GeO$_{8}$SrV$_{2}$ (C2/c) / r²SCAN (remark: without LO-TO splitting) / maximum zone-center phonon frequency (no LO-TO splitting) 1004 cm^-1
strontium orthosilicate (Fddd), for T = 300 K / r²SCAN / median phonon MFP for thermal transport 21 nm / median group velocity of heat-carrying phonons 2.7 km s⁻¹ / median relaxation time of heat-carrying phonons 6.8 ps